Calculated properties

[HSE06 hybrid DFT] o-HfO2 (Pca2_1), Y_Hf–Ti_Hf, charge 0, spin 1/2, about C1 symmetry, nucleus: Y with 7 O at 2.14 to 2.55 Å, part of the defect, 4.67 Å from the atom with the most spin (remark: a lower, rearranged state exists; the electron may be partly the host's own): spin-up minus spin-down electron count in the atom's Voronoi cell = 0.003 electrons, net p-electron spin within the atom's projector augmented-wave sphere = 0.004 electrons, N_d↑ − N_d↓ in the atom's PAW sphere = 0.001 electrons, f-orbital spin population in the atom's PAW sphere = 0.001 electrons
[LAK on r²SCAN geometries] amorphous In-Ga-Zn oxide (In:Ga:Zn = 1:3:6), Zn atom (bonded to 4 O; 3.50 Å from the defect) at an O vacancy (charge 0; the missing O was bonded to 1 Ga and 3 Zn; nearest metals Zn at 1.4 Å, Ga at 1.6 Å, Zn at 2.4 Å, Zn at 2.6 Å and Zn at 3.3 Å) (remark: such values missed their lab check; a learned potential made the glass; includes a lasting rearrangement of the glass): zinc-67 quadrupolar coupling C_Q = 17.8 MHz
[RPBE] cubic PdCu (Pm-3m), under (110)[1-11] shear, all other stress components relaxed (remark: the same calculation in r2SCAN missed its lab check; so low a stress is rough, and there may be a later peak; in r2SCAN an instability sets in before the peak): ideal shear strength (first maximum of the true stress) = 1.06 GPa
[optB86b-vdW on r²SCAN geometries] orthorhombic IrSi (Pnma), Pd impurity, element-rich limits at μ_i = μ_i(pure element) or where a vacancy formation energy reaches zero, other compounds neglected (remark: the same calculation in r2SCAN missed its lab check; this route is in doubt): equilibrium E_a for Ir-vacancy-assisted diffusion from the ground-state site, Ir-rich = 4.54 eV, activation energy for Si-vacancy-mediated diffusion at equilibrium under Ir-rich conditions, referenced to the most stable site = 4.23 eV, activation energy for Ir-vacancy-mediated diffusion at equilibrium under Si-rich conditions, referenced to the most stable site = 3.24 eV, equilibrium E_a for Si-vacancy-assisted diffusion from the ground-state site, Si-rich = 8.12 eV
[optB88-vdW//rev-vdW-DF2] CH4* on Al-terminated Al3Ti(110) precovered by CH3* at 8.6 nm⁻², lateral cell area: 1.4 nm² (remark: the same calculation in rev-vdW-DF2 missed its lab check on clean surfaces; the surface itself rearranges; the layer rearranges into a lower form than its reference; an adsorbed state may be short-lived; the layer has a lower arrangement that the search missed; the layer is metastable): ΔE_ads (negative for stable adsorption) = -0.19 eV, ΔΔE_ads vs. clean surface (positive = weaker binding) = -0.03 eV
[RPBE on r²SCAN geometries] cubic Ir (Fm-3m), osmium diffusion by exchange with a vacancy, on the Ir sublattice, in a pair with one Ir vacancy (remark: the same calculation in r2SCAN missed its lab check on differences between solutes): activation energy of diffusion with equilibrium vacancies = 4.48 eV, Q at fixed vacancy concentration = 3.00 eV
[RPBE on r²SCAN geometries] cubic HfC (Fm-3m), tantalum diffusion by exchange with a vacancy, on the Hf sublattice, in a pair with one Hf vacancy (remark: the same calculation in r2SCAN missed its lab check): Q at fixed vacancy concentration = 5.90 eV
[DD-r²SCAN] alpha-quartz SiO2, V_O–C_Si, M_tot = 0 μ_B at q = 0, M_tot = 1 μ_B at q = -1, metastable state at q = 0 (remark: it has rearranged away from the named sites; such barriers missed their lab check, and real ones can be far lower): classical electron-capture energy barrier from the crossing of the configuration-coordinate curves, initial charge 0 = 0.65 eV, Marcus electron-capture barrier, q = 0 = 0.62 eV
[transition-state theory on r²SCAN+rVV10] HfAl2O5 with an amorphous structure, one Ar atom, single-cell bottleneck, center-to-nearest-atom distance 1.09 Å in the pristine glass, closest approach 2.43 Å between Ar and O (remark: not checked against measurements; a learned potential made the glass; bonds of the glass change; one of the path's saddles is unconfirmed, so the barrier may be too low; uncertain by an order of magnitude or more; a real film may be far more permeable): base-10 logarithm of the gas permeability of that cell in mol/(m·s·Pa) at 25 °C in the dilute limit = -108.0, base-10 logarithm of the gas permeability of that cell in mol/(m·s·Pa) at 200 °C in the dilute limit = -73.4, base-10 logarithm of the gas permeability of that cell in mol/(m·s·Pa) at 400 °C in the dilute limit = -55.9
[LDA on r²SCAN+rVV10 geometries] unsupported 8-cation-layer (011) slab cleaved from ferroelectric o-Hf0.5Zr0.5O2 (Pca21), P along c, Hf and Zr ordered on alternate planes, F⁻ adsorption on the positive side and F-for-O substitution on the negative side, 2 of each per 37 Å² (remark: not checked against measurements; it may have no barrier to the lower form; only metastable): electron potential energy in vacuum outside the positive polar surface minus that outside the negative one = 0.20 eV
[r²SCAN ΔSCF on r²SCAN+rVV10 geometries] La2O3(0001) (hexagonal phase, clean surface), O atom (in C5H7O2; bonded to C, and to 3 La of the surface) of reacted acetylacetone (enol) (split into C5H7O2 (on La) and H (on O)), adsorbate coverage of 0.83 per nm² (remark: not checked against measurements; other products may be lower; a little less sure, as it converged slowly): O 1s binding energy minus that of O bonded to C in gaseous acetylacetone = -1.07 eV, ΔE_FS, final-state contribution to the O 1s BE shift relative to O bonded to C in gaseous acacH = -1.45 eV
[ωB97X-D3(BJ)] the gas-phase oxidative addition Mo(CH2CHCHCH2)2 + Si2H6 → Mo(CH2CHCHCH2)2(SiH3)2: entropy change from separated reactants to the triplet-path TS at 298 K and 1 bar = -182.1 J/(mol K), ΔE_ZPE (triplet TS minus separated reactants) = 6.7 kJ mol⁻¹
[DD-PBE0 on HSE06 geometries] diamond-cubic Ge (Fd-3m), S on Ge's site next to interstitial O, at the measured lattice, charge +1, spin 1/2, about C1 symmetry, nucleus: O with 2 Ge at 1.76 to 1.80 Å, part of the defect, 3.68 Å from the atom with the most spin: isotropic part of the ¹⁷O hyperfine tensor = -2.26 MHz, axial component of the ¹⁷O hyperfine tensor, (A∥ − A_iso)/2 = -0.57 MHz, electric quadrupole interaction constant eQV_zz/h of O-17 = -6.72 MHz, spin-up minus spin-down electron count in the atom's Voronoi cell = 0.006 electrons
[harmonic transition-state theory on optB88-vdW//rev-vdW-DF2] the reaction SiFI* → SiI* + F* on Si-terminated HfSi(210) (axes b < c < a) (remark: the same calculation in rev-vdW-DF2 missed its lab check on barriers): log10 k_f(200 °C) in s⁻¹ = 10.3, log10 k_f(300 °C) in s⁻¹ = 10.8, log10 k_f(400 °C) in s⁻¹ = 11.1, log10 k_b (s⁻¹ per site, unit coverages) at 300 °C = 7.6
[HISS] O vacancy with added N near the interface of amorphous Al2O3 on ZnO(11-20), z = 0.5 Å into amorphous Al2O3, with z = 0 at interface 1 (remark: one site in one model; a lower structure may be missing; includes a wider rearrangement of the stack; not checked against measurements): binding energy of N relative to a free N atom (positive if bound), charge state +2 before and after binding = 1.17 eV, E_b vs. free N atom (E_F = E_v + E_g/2 in ZnO, > 0 if bound) = 1.56 eV
[r²SCAN+rVV10] hydroxylated α-Al2O3(0001) surface with 15.3 nm⁻² of bridging OH, reaction O-H* + Al(acac)3 → O-Al(acac)2* + Hacac (first ligand exchange), lateral cell size 1.37 nm² (remark: crowded by its periodic images; other bonds change too): saddle-point distance R(H···O) of the bond formed in the reaction = 1.18 Å, saddle-point distance R(Al···O) of the bond formed in the reaction = 1.87 Å, TS bond length of the scissile O-H bond = 1.28 Å, interatomic Al-O distance at the TS for the shorter of two bonds that break = 1.90 Å, interatomic Al-O distance at the TS for the longer of two bonds that break = 3.79 Å, lower bound on the imaginary barrier frequency ω‡ = 547 cm-1
[rev-vdW-DF2] the reaction cyclo[C(CH3)(O)CHCHCHCH]* → (MeCp)* + O* on Rh(100) (remark: this method missed its lab check): activation energy from the adsorbed reactant = 0.68 eV
[rev-vdW-DF2] reaction Ti(NH2)Cp2* + H* → Ti(NH2)(Cp)* + CpH* on N/Ti-terminated TiN(100) (remark: this method puts whole depositions too far uphill): reaction energy with each species adsorbed separately = 0.25 eV
[r2SCAN meta-GGA] diffusion of the Si self-interstitial along the coincidence interface of Si-terminated NiSi2(111) with Ti-terminated TiN(111), domain-matched at 7:12 surface unit cells, 10.9° twist, TiN carrying strains of -2.8% and -2.8% (remark: this method missed its lab check; an idealized interface; a path might leave an antisite behind): migration barrier E_m, [-101] direction = 1.76 eV, migration barrier E_m, [1-21] direction = 1.76 eV
[PBEsol with a finer k-mesh on r²SCAN+rVV10 geometries] shorted metal-ferroelectric-metal structure of Pca2_1 Hf0.5Zr0.5O2(001) with Ti(0001) as top and bottom electrodes, abrupt monodomain MFM stack, ordered alloy of 8 cation layers, hcp Ti strained to the ferroelectric's lattice, P with respect to cubic fluorite (remark: the same calculation in r2SCAN+rVV10 missed its lab check; includes any change in the interface's bonding): change in the interfacial barrier E_C − E_F on ferroelectric switching (P away from minus toward the electrode) = 0.47 eV
[DD-PBE0 on HSE06 geometries] GaN, Sn_Ga–Mn_Ga, charge +1, spin 2, about C1 symmetry, nucleus: Ga with 4 N at 1.92 to 1.96 Å, 3.26 Å from the atom with the most spin: ⁶⁹Ga nuclear quadrupole coupling eQV_zz/h = 10.6 MHz, spin-up minus spin-down electron count in the atom's Voronoi cell = 0.013 electrons
[r2SCAN meta-GGA] MoP (P-6m2), Y on Mo's site (remark: not checked against measurements): solution energy of Y relative to bulk Y and bulk Mo = 0.45 eV
[r²SCAN with HSE06 band edges] cubic Zn4SeS3 (P-43m), As_Zn center, atomically ordered alloy, growth limit most favourable to defect formation, arsenic and zinc chemical potentials of -0.01 and -1.48 eV, respectively, measured from the elements (remark: not checked against measurements): defect formation energy with E_F halfway between the VBM and CBM = 1.88 eV
[DD-RSH-CAM] sellaite (MgF2), Ir_Mg center: 0–0 transition energy for hole capture starting from charge state 0 = 8.79 eV, relaxation energy for hole capture in charge state 0 = 2.86 eV, average phonon energy ⟨ħω⟩ for hole trapping at a defect of charge 0 = 52 meV, lower bound on the HR factor for hole capture at charge 0 = 55.5, classical barrier height E_b for nonradiative h⁺ capture at q = 0 = 3.07 eV, luminescence band maximum for radiative capture of a hole by the defect with charge 0 = 5.93 eV